First-principles data

According to r²SCAN+rVV10, Zn(0001)/zircon-type HfSiO4(101) (remark: this method failed a lab check: a work of adhesion's change between two substrates) has a reversible work per unit area to separate the interface into two free surfaces of 0.88 J/m2 and a Wad (capped at 2γ_metal) of 0.88 J/m2.